crystal  space group  method  mean nearest-neighbour distance of Pb [Å]
C1 Ge4 Pb2 Si3  Cm, monoclinic  PBE  2.873